Simulation summary

- α-cristobalite SiO2(101) with 4.9 single silanols per nm², surface O atom (bonded to Si, and to Al of the adsorbate; 0.4 Å below the adsorbate-free surface's top heavy atom) beside the adsorbed product of the step Al-O-H* + Hf(NMe2)4 → Al-O-Hf(NMe2)3* + HNMe2 (earlier: AlMe3 monomer binds at O-H and loses Me as CH4, then H2O replaces the grafted group's Me with OH, releasing CH4 (twice)), coverage 0.61 per nm²: r2SCAN+rVV10 (remark: the product may have lower forms) bond length d(O-Si) 1.59 Å, distance from surface O to the bonded Al atom of the adsorbate 1.72 Å